Compound  Symmetry  Functional  Result
monoclinic Zn₂Ge₂AsP₃  C2, no. 5  the study of doping limits (r²SCAN, against HSE06's band edges)  n-type doping limit below the CBM 0.48 eV; Fermi-level limit for hole doping, measured upward from the top of the valence band -0.21 eV
K2Sn2O3  P42/nnm  the study of doping limits (r²SCAN+rVV10, against HSE06's band edges)  n-type doping limit below the CBM -0.05 eV
LiTlMg2Zn4S8  P-4  the study of doping limits (r²SCAN+rVV10, against HSE06's band edges)  n-type doping limit below the CBM 0.87 eV; Fermi-level limit for hole doping, measured upward from the top of the valence band 1.05 eV; lower of the n-type and p-type doping limits 0.87 eV
triclinic Al₄Tb₃PrCa₄Te₁₆  P1, no. 1  the study of doping limits (r²SCAN+rVV10, against HSE06's band edges)  n-type doping limit below the CBM 0.75 eV; Fermi-level limit for hole doping, measured upward from the top of the valence band 1.15 eV; lower of the n-type and p-type doping limits 0.75 eV
α-rhombohedral B  -  the study of doping limits (r²SCAN, against HSE06's band edges)  n-type doping limit below the CBM -0.37 eV; Fermi-level limit for hole doping, measured upward from the top of the valence band -1.08 eV
orthorhombic Li₂SiTe₂Se  Cmc2₁, no. 36  the study of doping limits (r²SCAN, against HSE06's band edges)  n-type doping limit below the CBM 0.83 eV
Na3As  P63/mmc  the study of doping limits (r²SCAN+rVV10, against HSE06's band edges)  n-type doping limit below the CBM -0.93 eV
orthorhombic CdLi₂SiTe₄  Pmn2₁, no. 31  the study of doping limits (r²SCAN, against HSE06's band edges)  n-type doping limit below the CBM 0.95 eV; Fermi-level limit for hole doping, measured upward from the top of the valence band 0.57 eV; lower of the n-type and p-type doping limits 0.57 eV
orthorhombic CuPS  Pna2₁, no. 33  the study of doping limits (r²SCAN, against HSE06's band edges)  n-type doping limit below the CBM 0.56 eV; Fermi-level limit for hole doping, measured upward from the top of the valence band -0.97 eV
orthorhombic GaInO₃  Pna2₁, no. 33  the study of doping limits (r²SCAN, against HSE06's band edges)  n-type doping limit below the CBM -1.35 eV; Fermi-level limit for hole doping, measured upward from the top of the valence band 1.43 eV
trigonal La₂CsSbS₂  P3̄m1, no. 164  the study of doping limits (r²SCAN+rVV10, against HSE06's band edges)  n-type doping limit below the CBM -0.62 eV
CuAu-ordered In₀.₅Al₀.₅As  -  the study of doping limits (r²SCAN, against HSE06's band edges)  n-type doping limit below the CBM -0.48 eV; Fermi-level limit for hole doping, measured upward from the top of the valence band -0.38 eV
trigonal ZrHf₂O₆  P3̄1m, no. 162  the study of doping limits (r²SCAN, against HSE06's band edges)  n-type doping limit below the CBM 0.11 eV
ZrTiNi2Ge2  P-4m2  the study of doping limits (r²SCAN, against HSE06's band edges)  n-type doping limit below the CBM -0.82 eV
monoclinic Al₂CaO₄  P2₁/c, no. 14  the study of doping limits (r²SCAN, against HSE06's band edges)  n-type doping limit below the CBM 0.07 eV; Fermi-level limit for hole doping, measured upward from the top of the valence band 1.58 eV
orthorhombic ordered GaSb₀.₁₂₅As₀.₈₇₅  Pmm2, no. 25  the study of doping limits (r²SCAN, against HSE06's band edges)  n-type doping limit below the CBM -0.34 eV; Fermi-level limit for hole doping, measured upward from the top of the valence band -1.04 eV
hexagonal ordered MoTe₁.₅Se₀.₅  P6₃/mmc, no. 194  the study of doping limits (r²SCAN+rVV10, against HSE06's band edges)  n-type doping limit below the CBM -0.94 eV
rhombohedral SnSe₂  R3̄m, no. 166  the study of doping limits (r²SCAN+rVV10, against HSE06's band edges)  n-type doping limit below the CBM -1.26 eV; Fermi-level limit for hole doping, measured upward from the top of the valence band 0.49 eV
Bi2O5  C2/c  the study of doping limits (r²SCAN, against HSE06's band edges)  n-type doping limit below the CBM -1.70 eV
monoclinic PtMgLa₂O₆  P2₁/c, no. 14  the study of doping limits (r²SCAN, against HSE06's band edges)  n-type doping limit below the CBM 1.83 eV; Fermi-level limit for hole doping, measured upward from the top of the valence band 0.17 eV; lower of the n-type and p-type doping limits 0.17 eV
tetragonal HfSc₂HgS₆  I4₁/amd, no. 141  the study of doping limits (r²SCAN, against HSE06's band edges)  n-type doping limit below the CBM 0.04 eV; Fermi-level limit for hole doping, measured upward from the top of the valence band 1.08 eV; lower of the n-type and p-type doping limits 0.04 eV
Cu3VSe4  I-42m  the study of doping limits (r²SCAN, against HSE06's band edges)  n-type doping limit below the CBM -0.17 eV; Fermi-level limit for hole doping, measured upward from the top of the valence band 0.25 eV
monoclinic Sn₇Zr₃O₂₀  P2/m, no. 10  the study of doping limits (r²SCAN, against HSE06's band edges)  n-type doping limit below the CBM -1.23 eV
rhombohedral CS₁₄  R3̄m, no. 166  the study of doping limits (r²SCAN+rVV10, against HSE06's band edges)  n-type doping limit below the CBM 0.90 eV; Fermi-level limit for hole doping, measured upward from the top of the valence band -0.08 eV